KZn3C4O12 (R32); r²SCAN; volume: 11 Å³ per atom
AgPtBa3 (Cmmm); r²SCAN; volume: 41 Å³ per atom
V9ZrHf2 (R-3m); r²SCAN; volume: 16 Å³ per atom
LaPdP (I41md); r²SCAN; volume: 21 Å³ per atom
CrFr2S2 (Ibam); r2SCAN+rVV10; volume: 33 Å³ per atom
CuZr6C4 (Cmcm); r²SCAN; volume: 15 Å³ per atom
AlY4Ge3 (Pmm2); r²SCAN; volume: 23 Å³ per atom
BiBaTlBr6 (P-31c); r2SCAN+rVV10; volume: 39 Å³ per atom
MgMo2O2(PO4)2 (P1); r2SCAN+U; volume: 13 Å³ per atom
Ga3PdLa3Ge2 (P-62m); r²SCAN; volume: 23 Å³ per atom
AlZnPd2 (Fm-3m); r²SCAN; volume: 14 Å³ per atom
MnNa4TeO6 (C2); r2SCAN+U; volume: 12 Å³ per atom
ZrSrAs2 (R3m); r2SCAN+rVV10; volume: 25 Å³ per atom
YCeRb2Se4 (P2/m); r2SCAN+rVV10; volume: 32 Å³ per atom
PuIn2KBr6 (R3); r2SCAN+U; volume: 39 Å³ per atom
PdTl2Cl6 (Fm-3m); r2SCAN+rVV10; volume: 25 Å³ per atom
Ni9TaTi2 (P4/mmm); r²SCAN; volume: 12 Å³ per atom
PdMgY2O6 (P2_1/c); r²SCAN; volume: 11 Å³ per atom
AlGa4Cu3Ca2 (P-4m2); r²SCAN; volume: 18 Å³ per atom
GaPt2Si (Pmmn); r²SCAN; volume: 16 Å³ per atom
SrFeSn3 (I4mm); r²SCAN; volume: 26 Å³ per atom
CoNb2Si2 (C2/m); r²SCAN; volume: 14 Å³ per atom
Ca2ScPt7Si3 (I-4m2); r²SCAN; volume: 17 Å³ per atom
SrMgAu10 (Pmmm); r²SCAN; volume: 21 Å³ per atom
Ni4AuZn3 (Pmma); r²SCAN; volume: 12 Å³ per atom
PtRhSr2 (Amm2); r²SCAN; volume: 28 Å³ per atom
Ag3RuCl8 (C222); r2SCAN+rVV10; volume: 24 Å³ per atom
In2TlK3Cl6 (C2/m); r2SCAN+rVV10; volume: 31 Å³ per atom
GaCl2F (Pnna); r2SCAN+rVV10; volume: 24 Å³ per atom
Al2Ir2Sr (I4/mmm); r²SCAN; volume: 19 Å³ per atom
Ni5FeSb (P4/mmm); r²SCAN; volume: 13 Å³ per atom
Ni5Se8 (F-43m); r²SCAN; volume: 19 Å³ per atom